Computed values

Q: What does SCAN give for Pd3Al (P6_3/mmc)?
A: The density of states within about 0.2 eV of the Fermi level is 0.802 states/eV per atom.

Q: What does r²SCAN+D3(BJ) give for VS2 (R3m) (-1.2% uniaxial strain along [1-100])?
A: The density of states within about 0.2 eV of the Fermi level is 0.227 states/eV per atom, the mean Fermi velocity is 1.503 10⁵ m/s, the spin polarisation near the Fermi level is -71.09 %, the largest spin moment on one atom is 0.945 μB, the energy relative to the unstrained cell is 1.311 meV/atom and the uniaxial stress, positive in tension is -2.021 GPa.